At the DFT-PBEsol level, the band of the torsion of OH bonded to Hf (one mode per cell) at the reacting site after the step Hf-O-H* + Ti(OMe)4 → Hf-O-Ti(OMe)3* + MeOH (earlier: HfCl4 binds at O-H and loses Cl as HCl, then H2O replaces the grafted group's Cl with OH, releasing HCl (three times)) on α-cristobalite SiO2(101) slab bearing 4.9 single silanols (≡Si-OH) per square nanometer of surface (cell covering 1.6 square nanometres) (remark: not checked against measurements; the product may have lower forms; less sure, as it couples to atoms that were held) shows an integrated IR absorption intensity per cell, polarised along the surface normal of 1.6 km/mol.